Crystal & Space group & Method & Remark & E_f [eV per atom] \\
\hline
Zr5Ru4Co & P4/mmm & r2SCAN meta-GGA & doubtful: it includes the strain energy of another functional's geometry & -0.61 \\